DFT results

crystal  case  theory  remark  ETS − E(separated reactants) [eV]  activation barrier relative to the adsorbed state [eV]
clean W(110)  reaction [C2H3O2]* + Ru(tmm)(CO)3 → [C2H3O2]Ru(tmm)(CO)2* + CO (Ru(tmm)(CO)3 = tricarbonyl(trimethylenemethane)ruthenium) at a full inhibitor layer of acetic acid (bound by AcOH → C2H3O2* + ½ H2; 7.4 per nm²), A = 1.48 nm² per cell  rev-vdW-DF2//r²SCAN+rVV10  not checked against measurements; an unconfirmed saddle  1.53  1.83